compound  symmetry  method  remark  E_form [eV/atom]
Ni-Hg-Al compound Ni12HgAl3  P4/mmm, no. 123  GGA-PBEsol  doubtful: it includes the strain energy of another functional's geometry  -0.28
Na6ZnGa2  C2/m  GGA-PBEsol  -  0.01